Computed values

1. orthorhombic In3 Sn1 Ti12 (Pmmm): SG4 density of states within about 0.4 eV of the Fermi level 1.474 states/eV per atom
2. triclinic ordered Sr0.7Ca0.3 (P-1), substitutional Y on the Sr site (site 2 of 4), substitution level 1/21: GAM density of states within about 0.4 eV of the Fermi level 1.292 states/eV per atom
3. monoclinic Ag1 Mg1 O6 Se2 (C2/m), substitutional Bi on the Se site, substitution level 1/6: HSE03 (remark: doubtful: the average over energy may be far from the value at the Fermi level itself, and can even change the other way) density of states within about 0.4 eV of the Fermi level 0.029 states/eV per atom
4. orthorhombic Cu2 La2 O5 (Pbam): HISS density of states within about 0.4 eV of the Fermi level 0.187 states/eV per atom
5. triclinic Al1 Ga3 La3 (P-1), substitutional Gd on the La site (next to 4 Al and 7 Ga), substitution level 1/12: DFT (PBEsol) density of states within about 0.4 eV of the Fermi level 0.660 states/eV per atom, spin polarisation near the Fermi level -5.76 %, net spin moment of the cell 7.279 μB, largest spin moment on one atom 7.061 μB
6. cubic Au1 Ni5 Se8 (F-43m): DFT (PBEsol) density of states within about 0.4 eV of the Fermi level 0.615 states/eV per atom
7. 312 MAX phase Zr3C2Sn, substitutional Sc on the Zr site (3-fold site), substitution level 1/18: r2SCAN meta-GGA density of states within about 0.4 eV of the Fermi level 0.247 states/eV per atom
8. monoclinic B3 Co4 (C2/c): r2SCAN meta-GGA density of states within about 0.4 eV of the Fermi level 0.638 states/eV per atom, spin polarisation near the Fermi level -43.39 %, largest spin moment on one atom 1.128 μB